Simulation summary

formula & symmetry & system & method & remark & calculated widest gap near the Fermi level [eV] & calculated gap between filled and empty levels [eV] \\
\hline
K3NaFeCl6 & R-3c & Rb substituting for K, 1 in 12 & DFT-PBEsol & doubtful: the cells may differ in a second way, such as a distortion that only some of them made, so their differences needn't come from the stated change & 1.222 & 0.103 \\